Simulation summary

Within MS-B86bl, ordered FeSn<sub>0.5</sub>Si<sub>0.5</sub> (P4/mmm) is found to have a formation energy of 0.01 eV atom⁻¹.